Crystal	Space group	System	Method	Result
SrCaCu2O4	P4/mmm, #123	-	GGA-PBEsol	cell length a 3.858 Å; cell length c 6.586 Å
HgP4	P21/c, #14	Si_P (next to 2 P), on 1 of 24 sublattice sites	r²SCAN	cell length a 5.510 Å; b lattice parameter 5.212 Å; cell length c 7.856 Å; average nearest-neighbor distance at the 2-coordinate dopant site 2.251 Å; volumetric strain based on volume per atom -0.489 %